DFT results

Formula & Space group & System & Method & Remark & Substitution energy [eV] \\
\hline
CaCd2 & P63/mmc & W substituting for Ca, 1 in 12 & vdW-DF3-opt2 & doubtful: it includes the strain energy of another functional's geometry & 5.06 \\
Cu$_{2}$NiMo & P4mm & platinum substitutional on nickel, substituted fraction x = 1/8 & DFT-PBEsol & - & -0.42 \\
Ir$_{4}$TiLa$_{2}$Ge$_{3}$ & C222 & copper substitutional on iridium (site 1 of 3), substituted fraction x = 1/12 & MACE-MPA-0 (machine-learned potential) & - & 1.00 \\
AuPt$_{2}$Sc$_{3}$ & P4/mmm & palladium substitutional on platinum, substituted fraction x = 1/8 & OFR2 & doubtful: it includes the strain energy of another functional's geometry & 0.65 \\
Al$_{3}$NbTi$_{2}$ & Cmmm & zinc substitutional on aluminum (next to 4 Al, 2 Nb and 6 Ti), substituted fraction x = 1/18 & r2SCAN+SOC & doubtful: it includes the strain energy of another functional's geometry & 0.49 \\
Zn$_{2}$AgAu$_{2}$Ca & P$\bar{3}$m1 & gallium substitutional on zinc, substituted fraction x = 1/12 & SevenNet-0 (machine-learned potential) & - & -0.12 \\
ScTeS & Cmcm & chlorine substitutional on tellurium, substituted fraction x = 1/12 & DFT-HSE06 & - & -1.74 \\
Nb3Au2 & I4/mmm & Sb substituting for Au, 1 in 10 & DFT-HSE06 & - & 0.29 \\
TaCuAg$_{2}$Te$_{4}$ & P$\bar{4}$2m & cadmium substitutional on copper, substituted fraction x = 1/4 & vdW-DF3-opt2 & doubtful: it includes the strain energy of another functional's geometry & 1.00 \\
SnPSe$_{3}$ & P2$_{1}$/c & tellurium substitutional on selenium (site 2 of 3), substituted fraction x = 1/24 & PET-OMAD-S (machine-learned potential) & - & 0.36 \\
TiSi$_{2}$ & C2/c & niobium substitutional on titanium, substituted fraction x = 1/10 & DFT-PBEsol & - & 0.45 \\
SnAuPd$_{2}$Sb & P3m1 & gallium substitutional on tin, substituted fraction x = 1/6 & DFT-r2SCAN & - & -0.47 \\
Al$_{2}$Ti$_{6}$N & P$\bar{3}$m1 & zinc substitutional on aluminum, substituted fraction x = 1/6 & PET-MAD-S 1.6 (machine-learned potential) & - & 0.81 \\
Ga$_{3}$Sc$_{5}$ & C2/m & lutetium substitutional on scandium (site 3 of 4), substituted fraction x = 1/20 & r2SCAN+SOC & doubtful: it includes the strain energy of another functional's geometry & 0.04 \\
AlSc$_{5}$Mg$_{4}$ & P4/mmm & cadmium substitutional on magnesium (14-fold site), substituted fraction x = 1/16 & MACE-MPA-0 (machine-learned potential) & - & -0.52 \\
Sn$_{4}$Ag$_{11}$Ni & Pmm2 & indium substitutional on tin (site 1 of 4), substituted fraction x = 1/8 & SOGGA & doubtful: it includes the strain energy of another functional's geometry & 0.00 \\
MgAl2O4 spinel & Fd-3m & Y substituting for Mg, 1 in 8 & DFT-r2SCAN & - & 3.18 \\
AlSc$_{6}$Mg$_{5}$ & Cmmm & tin substitutional on magnesium (next to 6 Mg and 8 Sc), substituted fraction x = 1/15 & r2SCAN+D3(BJ) & - & -1.85 \\
La2FeIn8 & P4/mmm & Mn substituting for Fe, 1 in 4 & r2SCAN+rVV10 & not the ground state & -0.52 \\
GaPdLa & P$\bar{6}$m2 & aluminum substitutional on gallium, substituted fraction x = 1/12 & TM & doubtful: it includes the strain energy of another functional's geometry & 0.45 \\
Ba6PtNi & P-31c & Co substituting for Pt, 1 in 4 & SCAN+rVV10 & doubtful: it includes the strain energy of another functional's geometry & 3.80 \\
IrRu$_{5}$Ti$_{6}$ & Immm & manganese substitutional on titanium (next to 2 Ir and 6 Ru), substituted fraction x = 1/12 & DFT-PBEsol & doubtful: it relaxed to a cell whose proportions differ from the given one's by over 8% & 1.52 \\
Ni$_{2}$LaMgAs$_{2}$ & C2/m & lead substitutional on magnesium, substituted fraction x = 1/4 & DFT-HSE06 & doubtful: it includes the strain energy of another functional's geometry & 3.01 \\
La3SnO & R-3m & N substituting for O, 1 in 7 & DFT-HSE06 & - & 2.42 \\